DFT results

a-HfO2 (6.7 OH/nm²), tris(methylcyclopentadienyl)yttrium adsorbed on a full inhibitor layer of butanethiol (bound by BuSH + OH* → C4H9S* + H2O; 3.3 per nm²), 1.19 nm² of surface per supercell
functional: transition-state theory on rev-vdW-DF2//r²SCAN+rVV10
remark: not checked against measurements; crowded by its periodic images; one patch of a glass that a learned potential made; with estimated vibrations
Arrhenius activation energy of molecular desorption at 250 °C: 0.72 eV
log10 of the molecular desorption rate constant in s⁻¹ at 150 °C: 9.6
log10 of the molecular desorption rate constant in s⁻¹ at 250 °C: 11.3
log10 of the molecular desorption rate constant in s⁻¹ at 350 °C: 12.4

bare TiN(100) surface, reaction [C7H6O]* + Ru(tmm)(CO)3 → [C7H6O]Ru(tmm)(CO)2* + CO (Ru(tmm)(CO)3 = tricarbonyl(trimethylenemethane)ruthenium) at a full inhibitor layer of benzaldehyde (bound by benzaldehyde → benzaldehyde*; 2.2 per nm²), 1.78 nm² periodic slab, gas held at 10 Pa
functional: transition-state theory on rev-vdW-DF2//r²SCAN+rVV10
remark: not checked against measurements; a higher saddle may lie on the way; an unconfirmed saddle; its electronic state is in doubt; other bonds change too; with estimated vibrations
log10 of the site-normalized net reaction rate in s⁻¹ at 150 °C, with competing channels neglected: -18.0
log10 of the site-normalized net reaction rate in s⁻¹ at 250 °C, with competing channels neglected: -15.1
log10 of the site-normalized net reaction rate in s⁻¹ at 350 °C, with competing channels neglected: -13.1